Calculated properties

N on O's site with added F near the interface of amorphous SiO$_2$ on amorphous InGaZnO$_4$ (model 2), z = 3.5 Å into amorphous InGaZnO$_4$, with z = 0 at interface 1
functional: r2SCAN
remark: one site in one model; one charge is only metastable; the glass itself may hold the carrier; includes a wider rearrangement of the stack; an unsure charge correction; the same calculation in HSE06 missed its lab check
thermodynamic transition level ε(+6/+4) relative to the valence band maximum of amorphous InGaZnO$_4$: -0.23 eV
thermodynamic transition level ε(+4/+3) relative to the valence band maximum of amorphous InGaZnO$_4$: 1.83 eV